Computed values

* BeCdSi₂As₄ (I4̄): HSE06 hybrid DFT calculated smallest direct gap 1.874 eV